First-principles data

MS1 predicts that Zn substituting for Pt in PtPdAgGa in P4mm (10% Zn) has a density of states within about 0.4 eV of the Fermi level of 0.296 states/eV per atom.
HSE06 predicts that Sc3PtGa2Al3 in P-62m has a density of states within about 0.4 eV of the Fermi level of 0.192 states/eV per atom.
r2SCAN-L gives a neutral Mg vacancy (site 1 of 5) in CaMg14Zr in P4/mmm (32-atom cell) a density of states within about 0.4 eV of the Fermi level of 0.596 states/eV per atom.
HSE06 predicts that Cd at the Ca position in CaMnRuGe2 in I-4m2 (1 in 5) has a density of states within about 0.4 eV of the Fermi level of 0.314 states/eV per atom, a spin polarisation near the Fermi level of -5.75 %, a net spin moment of the cell of 16.6 μB and a largest spin moment on one atom of 3.981 μB.
rev-vdW-DF2 predicts that a neutral Ba self-interstitial in NaBa2Ta3O9 in P-3m1 (30-atom cell) has a density of states within about 0.4 eV of the Fermi level of 0.219 states/eV per atom.
rVV10 gives ScIBr in P2_1/m a density of states within about 0.4 eV of the Fermi level of 0.783 states/eV per atom, a shear modulus (Hill average) of 11.85 GPa, a Young's modulus (Hill average) of 30.34 GPa and a Poisson's ratio (Hill average) of 0.280.
LAK gives Mg2Pt5AsP in P4mm a density of states within about 0.4 eV of the Fermi level of 0.338 states/eV per atom.
vdW-DF3-opt2 predicts that a neutral W vacancy in VW in Pm-3m (32-atom cell) has a density of states within about 0.4 eV of the Fermi level of 0.921 states/eV per atom.
mBEEF predicts that P substituting for Se (site 4 of 4) in a sheet of Zr3TaSe8 (6.25% P) has a density of states within about 0.4 eV of the Fermi level of 0.262 states/eV per atom.
r2SCAN predicts that Ni9InSn2 in P4/mmm has a density of states within about 0.4 eV of the Fermi level of 0.718 states/eV per atom, a spin polarisation near the Fermi level of -31.14 % and a largest spin moment on one atom of 0.342 μB.
SOGGA11 gives Al at the As position (site 2 of 2) in Ca8As5S in I-4 (1 in 10) a density of states within about 0.4 eV of the Fermi level of 0.077 states/eV per atom.
LDA predicts that a neutral Se vacancy in nickel(II) selenide in P-3m1 (36-atom cell) has a density of states within about 0.4 eV of the Fermi level of 0.851 states/eV per atom.